With PBE, we obtain for GeSiN2O in Cm, #8 ((100) plane strained biaxially by -1.6%) a (100) out-of-plane strain of 0.789 %.
With PBEsol, we obtain for monoclinic tungstia in P21/c, #14 ((100) plane strained biaxially by +1.2%) a (100) out-of-plane strain of -0.781 %.
Calculations on TaNbV2O10 in Pm, #6 ((100) plane strained biaxially by +1.2%) with r²SCAN yield a (100) out-of-plane strain of -1.050 %.
With PBEsol, we obtain for ScAlN2 in Pna21, #33 ((100) plane strained biaxially by -1.5%) a (100) out-of-plane strain of 1.830 %.